We ran GGA-PBE on zinc-blende SiGe and found that its longitudinal wave velocity of the polycrystalline aggregate is 6.244 km/s, its isotropic aggregate V$_{S}$ is 3.833 km/s and its θ$_{D}$ from the mean sound velocity is 449.9 K. We ran MACE-MPA-0 (machine-learned potential) on PdSnSe (P2$_{1}$3) and found that its longitudinal wave velocity of the polycrystalline aggregate is 3.672 km/s, its isotropic aggregate V$_{S}$ is 1.817 km/s and its θ$_{D}$ from the mean sound velocity is 217.1 K. When spinel cadmium indium selenide (Fd$\bar{3}$m) is calculated with GGA-PBE, the longitudinal wave velocity of the polycrystalline aggregate is 3.601 km/s, the isotropic aggregate V$_{S}$ is 1.702 km/s and the θ$_{D}$ from the mean sound velocity is 188.4 K. We ran PET-OMAD-S (machine-learned potential) on B2 AgMg (Pm$\bar{3}$m) and found that its longitudinal wave velocity of the polycrystalline aggregate is 4.075 km/s, its isotropic aggregate V$_{S}$ is 2.089 km/s and its θ$_{D}$ from the mean sound velocity is 267.6 K. When titanium orthosilicate (F$\bar{4}$3m) (relaxed from F$\bar{4}$3m) is calculated with SevenNet-0 (machine-learned potential), the longitudinal wave velocity of the polycrystalline aggregate is 9.002 km/s, the isotropic aggregate V$_{S}$ is 3.632 km/s and the θ$_{D}$ from the mean sound velocity is 444.6 K. Experimentally, InAs (F-43m) has a longitudinal speed of sound of 4.35 km/s and a transverse speed of sound of 2.35 km/s. Experimentally, InAs (sphalerite, F-43m) has a Debye temperature of 249 K. When rock-salt indium(III) arsenide (Fm$\bar{3}$m) is calculated with PET-MAD-S 1.6 (machine-learned potential), the longitudinal wave velocity of the polycrystalline aggregate is 3.848 km/s, the isotropic aggregate V$_{S}$ is 2.098 km/s and the θ$_{D}$ from the mean sound velocity is 245.1 K. When MgCd$_{2}$ (Fd$\bar{3}$m) is calculated with PET-OMAD-S (machine-learned potential), the longitudinal wave velocity of the polycrystalline aggregate is 3.401 km/s, the isotropic aggregate V$_{S}$ is 1.541 km/s and the θ$_{D}$ from the mean sound velocity is 185.8 K. We ran PET-MAD-S 1.6 (machine-learned potential) on Pt$_{3}$Cd (Pm$\bar{3}$m) and found that its longitudinal wave velocity of the polycrystalline aggregate is 3.722 km/s, its isotropic aggregate V$_{S}$ is 1.693 km/s and its θ$_{D}$ from the mean sound velocity is 225.0 K.